Calculated properties

Calculations on Au replacing Pt (6-fold site) in rhombohedral KPt2Se3 (R-3m) (sublattice concentration 1/8) with PW91 (remark: doubtful) yield a cell spin magnetic moment of 1 μ_B and a largest local magnetic moment (spin contribution) of 0.181 μ_B. With DFT-PBE, we obtain for N substituting for O in wurtzite ZnO (P63mc) (6.25% N) a cell spin magnetic moment of 0.994 μ_B and a largest local magnetic moment (spin contribution) of 0.400 μ_B. With DFT-PBEsol, we obtain for Sb replacing Sn (next to 6 S) in rhombohedral Sn4S7Se (R3m) (sublattice concentration 1/8) (remark: doubtful: the moment doesn't fit the electron count, so bands are partly filled on this k-mesh) a cell spin magnetic moment of 0.557 μ_B and a largest local magnetic moment (spin contribution) of 0.082 μ_B. With optB88-vdW, we obtain for Fe replacing Al (site 3 of 3) in triclinic InAlPSb (P1) (sublattice concentration 1/6) (remark: doubtful: the moment doesn't fit the electron count, so bands are partly filled on this k-mesh) a cell spin magnetic moment of 3.838 μ_B and a largest local magnetic moment (spin contribution) of 3.082 μ_B.